DFT results

1. Cr3Co (space group Pm-3n, cubic), uniaxially strained by -0.8% along [001]: MEAM (force field) energy relative to the unstrained cell 0.932 meV/atom, uniaxial stress, positive in tension -3.087 GPa